First-principles data

Compound & System & Theory & Remark & ΔE for removal of neutral HfF to infinity (all atoms frozen) [eV] \\
\hline
F-substituted a-HfO$_{2}$ that started with 6.7 OH per nm², with 5.0 F per nm² replacing OH & recoil ejection of HfF from the surface, kick along the outward normal to the group HfF as a whole, which has 3 Hf-O and 2 Hf-F bonds to the surface and whose Hf lies 1.91 Å below the highest atom, 1.19 nm² cell at 0 K & HSE06 on r2SCAN geometries & not checked against measurements; a learned potential made the glass & 20.49 \\